DFT results

- the reaction Rh(acac)(cod)* → Rh(cyclo[CH2CH2CHCHCH2CHCHCH])(acac)* + H* on Rh(111) precovered with 5.1 O per nm², 1.57 nm² cell, acac: acetylacetonate, cod: 1,5-cyclooctadiene: harmonic transition-state theory on RPBE//rev-vdW-DF2 (remark: any barrier to entering the layer is left out; may be too fast, as any rise to the separated fragments isn't counted) log10 of the reactive sticking coefficient at 300 °C, neglecting site blocking by the layer -32.2